- amorphous Si3N4 with 4.3 NH2 and 4.3 NH per 100 Å² of surface, reaction N-H* + Mo(MeCp)(CO)2(NO) → N-Mo(CO)2(NO)* + MeCpH (Mo(MeCp)(CO)2(NO) = dicarbonyl(methylcyclopentadienyl)(nitrosyl)molybdenum), 1.16 nm² cell: r²SCAN+rVV10 (remark: this method missed its lab check on barriers; its edge-sharing tetrahedra may be unusually reactive; one patch of a glass that a learned potential made; the slab has a lower form) activation barrier relative to the adsorbed state 1.49 eV, E_TS relative to the separated reactants 0.62 eV
- AlMe3 adsorbed on GaN(0001), with three F for every four top Ga atoms, coverage 0.95 per nm², intact: r²SCAN+rVV10 (remark: not checked against measurements; the slab has an unscreened polarization field; counts from the monomer, though the vapour can be largely dimers; at best metastable, as a reacted form is lower in r2SCAN+rVV10; a bond of the surface opens) E_slab+ads − E_slab − E_ads,free -3.51 eV